Simulation summary

Within rev-vdW-DF2, interstitial S beneath the N-terminated (10-11) surface of ε-TaN (1.2 sulfur atoms per nm², in the most stable of the sites lying 2.15 to 4.3 Å under the surface) is found to have a vertical offset of S above the highest atoms of the clean substrate of -4.44 Å, a nearest-neighbor S–Ta distance of 2.22 Å, a nearest-neighbor S–N distance of 2.41 Å and a QTAIM charge of S of -0.71 e.
S_Si in ZrSi2(021) (Si termination, depth 0.4 Å) (lattice parameters c < a < b) was studied in rev-vdW-DF2, where its vertical offset of S above the highest atoms of the clean substrate equals -0.45 Å, its off-site relaxation distance of sulfur equals 0.10 Å, its nearest-neighbor S–Si distance equals 2.61 Å, its nearest-neighbor S–Zr distance equals 2.78 Å, its QTAIM charge of S equals -1.02 e and its Δr_max (host atoms) equals 0.12 Å.